DFT results

the gas-phase ligand exchange NbBr5 + SiH2I2 → NbBr4I + SiH2BrI by transition-state theory with Eckart tunneling on PW6B95-D3(BJ)//ωB97X-D3(BJ) (remark: not checked against measurements) → log10 rate constant (cm3 molecule-1 s-1, 100 °C, high-P limit) -22.9, log10 rate constant (cm3 molecule-1 s-1, 200 °C, high-P limit) -21.5, log10 rate constant (cm3 molecule-1 s-1, 300 °C, high-P limit) -20.5, log10 rate constant (cm3 molecule-1 s-1, 400 °C, high-P limit) -19.8